Calculated properties

- BaEuRu2Ir2Ge4 (C222): HISS density of states within about 0.4 eV of the Fermi energy 0.268 states/eV per atom, spin polarisation near the Fermi level 1.60 %, maximum spin magnetic moment on a single atom 6.990 Bohr magnetons
- Ca6MgCd3Ga2 (I4mm): SOGGA density of states within about 0.4 eV of the Fermi energy 0.589 states/eV per atom
- Al₆IrRuFe₄ (I4/mmm): HSE06 density of states within about 0.4 eV of the Fermi energy 0.294 states/eV per atom, spin polarisation near the Fermi level -32.00 %, maximum spin magnetic moment on a single atom 2.756 Bohr magnetons
- SnIr (Pnma), lattice fixed to that of IrGe: r²SCAN density of states within about 0.4 eV of the Fermi energy 0.463 states/eV per atom, highest Γ-point phonon frequency of the simulation cell 279.5 cm⁻¹
- Au₃Cr (Pm-3m): PBEsol density of states within about 0.4 eV of the Fermi energy 0.503 states/eV per atom, spin polarisation near the Fermi level 18.57 %, highest Γ-point phonon frequency of the simulation cell 189.1 cm⁻¹, maximum spin magnetic moment on a single atom 3.839 Bohr magnetons
- Nb₄TiTaSi₄ (P4/m): WC density of states within about 0.4 eV of the Fermi energy 0.521 states/eV per atom
- Mn₂VNb (Cmmm): AM05 density of states within about 0.4 eV of the Fermi energy 0.586 states/eV per atom
- CuAgTi₂ (P4mm): LDA density of states within about 0.4 eV of the Fermi energy 0.635 states/eV per atom
- Ti₅WC₄Si₂ (P3m1): AM05 density of states within about 0.4 eV of the Fermi energy 0.311 states/eV per atom
- palladium monotelluride (PdTe) (Cmcm): PBEsol density of states within about 0.4 eV of the Fermi energy 0.510 states/eV per atom
- Zn₄Ag₂Au₄SrBa (C2/m), under 3 GPa pressure: r²SCAN density of states within about 0.4 eV of the Fermi energy 0.339 states/eV per atom
- Fe4SbAs (Imma): SCAN+rVV10 density of states within about 0.4 eV of the Fermi energy 0.528 states/eV per atom, spin polarisation near the Fermi level -30.43 %, maximum spin magnetic moment on a single atom 2.895 Bohr magnetons
- AuSrSb (Amm2): AM05 density of states within about 0.4 eV of the Fermi energy 0.264 states/eV per atom
- Al₂W₂Nb₃Ti (I4mm): optB88-vdW density of states within about 0.4 eV of the Fermi energy 0.667 states/eV per atom
- Pt₁₀RhIr (I4/mmm), (001) biaxial strain, ε = +3%: HSE06 density of states within about 0.4 eV of the Fermi energy 1.096 states/eV per atom, strain energy per atom 17.44 meV atom⁻¹, mean biaxial stress (tension positive) 5.183 GPa
- PbSn₂Si (C2/m): MGGAC density of states within about 0.4 eV of the Fermi energy 0.135 states/eV per atom
- Ti₄W₂C₅Si (P3m1): AM05 density of states within about 0.4 eV of the Fermi energy 0.542 states/eV per atom
- VAl₃Fe₆Si₂ (Cmmm), under uniaxial strain of +1.6% in the [001] direction: SCAN+rVV10 density of states within about 0.4 eV of the Fermi energy 0.673 states/eV per atom
- Y₂TeSe₃ (P-4m2): r²SCAN density of states within about 0.4 eV of the Fermi energy 0.159 states/eV per atom, highest Γ-point phonon frequency of the simulation cell 200.0 cm⁻¹, alloy formation enthalpy from the P4/nmm parent compounds YTe₂ and YSe₂ 10.93 meV atom⁻¹
- AlNb₂C (Cm): PBEsol density of states within about 0.4 eV of the Fermi energy 0.348 states/eV per atom, highest Γ-point phonon frequency of the simulation cell 660.4 cm⁻¹
- MoVTiTe₆ (Cm): r2SCAN+SOC density of states within about 0.4 eV of the Fermi energy 0.530 states/eV per atom
- Rh2PdAuNi4Ge4 (I4mm): HSEsol density of states within about 0.4 eV of the Fermi energy 0.175 states/eV per atom
- Pt₅Rh (P2/m): LDA density of states within about 0.4 eV of the Fermi energy 1.523 states/eV per atom
- Al₃Ni₄Ru₂Ge₃ (I4/mmm): LDA density of states within about 0.4 eV of the Fermi energy 0.431 states/eV per atom